Computed values

compound & symmetry & system & theory & remark & result \\
\hline
CGaNb$_{2}$ & P6$_{3}$/mmc, No. 194 & neutral H$_{\mathrm{i}}$, 32-atom supercell, referenced to the pure elements & LDA & - & E$_{f}$ 0.0 eV \\
Br$_{2}$N$_{2}$NbSc & - & C$_{\mathrm{N}}$ (site 2 of 2) in a sheet, 25% C substitution & HSEsol & doubtful & E$_{vac}$ − E$_{F}$ 7.3 eV \\